Mg4Pd5Sb4 (R3m)
functional: r²SCAN
n(Pd 4d) per atom summed over filled states: 9.5
barycentre of the filled part of the Pd 4d band referenced to the Fermi energy: -3.47 eV
n(Sb 5s) per atom summed over filled states: 1.7
barycentre of the filled part of the Sb 5s band referenced to the Fermi energy: -9.77 eV
n(Sb 5p) per atom summed over filled states: 3.9
barycentre of the filled part of the Sb 5p band referenced to the Fermi energy: -3.38 eV

Bi$_{4}$GeSe$_{7}$ (P$\bar{3}$m1, No. 164)
functional: HSE06 + spin-orbit coupling
effective mass of electrons: 0.16 m_0

YGa$_{2}$Sn (P4/mmm, No. 123)
functional: r²SCAN
computed electronic band gap: 0.00 eV

Sc$_{8}$Co$_{2}$In (Imm2, No. 44)
functional: r²SCAN
magnetic moment per atom: 0.00 Bohr magnetons per atom

yttrium oxytungstate (P2/c, No. 13)
functional: HSE06
computed electronic band gap: 4.86 eV

Y8RhPt5 (I-4)
functional: r²SCAN
second-order elastic constant C$_{16}$: -1.1 GPa

RhIrPd$_{2}$ (R3m, No. 160)
functional: r²SCAN
Re(ε) at 633 nm: -21
imaginary relative permittivity (2nk) at 633 nm: 30

NiSiAsP$_{2}$ (Cm, No. 8)
functional: r²SCAN
DOS(E$_{F}$): 0.28 per eV per atom

C$_{2}$H$_{5}$FeN$_{2}$O$_{3}$S (C2/c, No. 15)
functional: r2SCAN+rVV10
effective mass of electrons: 22.00 m_0

Ti$_{3}$Ru$_{2}$Pt (P4/mmm, No. 123)
functional: r²SCAN
position of the reflectivity dip: 600 nm
dip reflectivity R$_{dip}$: 51 %

Ir$_{2}$Te$_{2}$BrCl (Pmm2, No. 25), 193Ir Mössbauer spectrum
functional: r2SCAN+rVV10
⟨δ⟩ relative to Ir metal: -0.70 mm/s

Na$_{2}$Fe$_{3}$Cl$_{8}$ (R$\bar{3}$, No. 148)
functional: r2SCAN+U
mean Bader charge on sodium atoms: 0.89 e
mean Bader charge on iron atoms: 1.37 e
mean Bader charge on chlorine atoms: -0.74 e